DFT results

PbSiSe3 (R3m, No. 160) by rev-vdW-DF2 => N(E) within ~0.4 eV of EF 0.230 states/eV per atom
LaCoCuSi2 (I-4m2, No. 119) by LDA => N(E) within ~0.4 eV of EF 0.704 states/eV per atom, spin polarisation of the electronic states near the Fermi level -23.91 %, largest single-site spin moment (m_max) 0.627 μB
Te5Se3 (Pm-3m, No. 221) by GGA-PBEsol => N(E) within ~0.4 eV of EF 0.558 states/eV per atom, highest zone-center phonon frequency of the computed cell 173.8 cm⁻¹
Fe4Co3Pd (Im-3m, No. 229) by GGA-PBE => N(E) within ~0.4 eV of EF 0.930 states/eV per atom, spin polarisation of the electronic states near the Fermi level -68.52 %, largest single-site spin moment (m_max) 2.735 μB
TaWMoN3 (R3), Nb substituting for W, under +0.75% of biaxial strain in the (0001) plane, 1 in 4 by GGA-PBEsol => N(E) within ~0.4 eV of EF 0.464 states/eV per atom
ordered Ta0.8Nb0.2N (P-6m2, No. 187), Mo-for-Nb substitution (Mo_{Nb}), 1 out of 4 by r²SCAN+SOC => N(E) within ~0.4 eV of EF 0.067 states/eV per atom
Ta2Nb2C3 (R3m, No. 160), Hf-for-Ta substitution (Hf_{Ta}) (3-fold site), 1 out of 8 by GGA-PBE => N(E) within ~0.4 eV of EF 0.363 states/eV per atom
CuZr2Sb3 (P-4m2) by GGA-PBE => N(E) within ~0.4 eV of EF 0.551 states/eV per atom
BeTiNi2 (P4/mmm, No. 123), W-for-Ti substitution (W_{Ti}), with 25% tungsten by GGA-PBEsol => N(E) within ~0.4 eV of EF 0.614 states/eV per atom
VTaNbC3 (P3m1, No. 156), neutral Ta-on-Nb antisite (Ta_{Nb}), supercell of 24 atoms by optB88-vdW => N(E) within ~0.4 eV of EF 0.406 states/eV per atom
Hf2CSn MAX phase (P63/mmc, No. 194) by GGA-PBEsol => N(E) within ~0.4 eV of EF 0.339 states/eV per atom
CoNiIn2 (P4/mmm) by LDA => N(E) within ~0.4 eV of EF 0.648 states/eV per atom, spin polarisation of the electronic states near the Fermi level -6.05 %, modulus of rigidity (Hill average) 49.27 GPa, isotropic Young's modulus in the Voigt–Reuss–Hill (VRH) scheme 134.0 GPa, C11 194.0 GPa, C12 129.5 GPa
CaCu5-type LaCu5 (P6/mmm) by PBE+D4 => N(E) within ~0.4 eV of EF 0.594 states/eV per atom
anti-NiAs-type NbN, neutral missing Nb atom (V_{Nb}), supercell of 36 atoms by r²SCAN+rVV10 => N(E) within ~0.4 eV of EF 0.235 states/eV per atom
CuGaGe2O6 (R3, No. 146), Sb-for-Ge substitution (Sb_{Ge}) (site 1 of 2), 1 out of 8 by GGA-PBE => N(E) within ~0.4 eV of EF 0.143 states/eV per atom
Pt2Al3 (P-3m1, No. 164), In-for-Al substitution (In_{Al}) (11-fold site), 1 out of 18 by PW91 => N(E) within ~0.4 eV of EF 0.193 states/eV per atom
PtPdSi2 (P21/m, No. 11), Ge-for-Si substitution (Ge_{Si}) (site 1 of 2), 6.25% Ge-doped, at a (010) biaxial strain of -3% (ordered structure's axes) by GGA-PBEsol => N(E) within ~0.4 eV of EF 0.230 states/eV per atom
CuTe, neutral Te-on-Cu antisite (Te_{Cu}) in a sheet, supercell of 32 atoms by GGA-PBEsol => N(E) within ~0.4 eV of EF 0.418 states/eV per atom
LuYIr6B3C (P-6m2, No. 187) by SCAN => N(E) within ~0.4 eV of EF 0.311 states/eV per atom
ThNi2Ge2 (I4/mmm), Sb substituting for Ge, under +0.75% of biaxial strain in the (001) plane (on the ordered crystal's own axes), 25% Sb by AM05 => N(E) within ~0.4 eV of EF 0.498 states/eV per atom
Ta2TiC3 (Immm, No. 71), neutral interstitial H (H_{i}), supercell of 30 atoms by r²SCAN => N(E) within ~0.4 eV of EF 0.275 states/eV per atom
TaW2Mo2N5 (P3m1, No. 156) by GGA-PBE => N(E) within ~0.4 eV of EF 0.481 states/eV per atom
ThTc2Si2 (I4/mmm), under +1.6% of biaxial strain in the (001) plane (on the ordered crystal's own axes) by GGA-PBEsol => N(E) within ~0.4 eV of EF 0.860 states/eV per atom
Ir2PtNiSi4 (Pm, No. 6) by r²SCAN => N(E) within ~0.4 eV of EF 0.188 states/eV per atom